First-principles data

When β-Si<sub>3</sub>N<sub>4</sub>(0001) (6.0 OH nm⁻², 6.0 NH nm⁻²) covered with 0.7 nm⁻² of adsorbed HF (1.50 nm² cell) is calculated with r2SCAN+rVV10 (remark: from a provisional projection; the starting surface has a lower form), the average H–O ICOHP of added H bonded to 1 O is -9.26 eV and the ⟨ICOBI⟩(H–O), added H, CN_O = 1 is 0.74. When an initially bare α-Al<sub>2</sub>O<sub>3</sub>(1-102) slab carrying 4.1 adsorbed HF per nm² (1.22 nm² cell) is calculated with r2SCAN+rVV10 (remark: from a provisional projection), the average H–O ICOHP of added H bonded to 1 O is -9.06 eV and the ⟨ICOBI⟩(H–O), added H, CN_O = 1 is 0.72.